ScTiRu (P-62m) by HSE03 => computed band gap 0.00 eV
YTi3 (Cmcm) by rev-vdW-DF2 => density of states within about 0.2 eV of the Fermi level 1.067 states/eV per atom